Simulation summary

r2SCAN+rVV10 with HSE06 band edges predicts that interstitial Zr in ZrOTe (P4/nmm) (remark: further charges may be stable) has an emission width at 300 K (electron capture at charge +3) of 0.21 eV. r2SCAN with HSE06 band edges predicts that an Ag-site vacancy in AgMgVO₄ (Pnma, No. 62) (remark: further charges may be stable) has a unpaired electrons (charge 0) of 1 and a unpaired electrons (charge -1) of 0.00. HSE06 predicts that Na₄Fe₂O₅(102̄) surface (P2₁/c, No. 14) (terminated by O over Na, from the bulk band edges) has an electron affinity of 1.9 eV. HSE06 predicts that the (100) surface of GeTe (Pnma) (ending in Ge over Te, from the bulk band edges) has an ionization potential of 4.5 eV.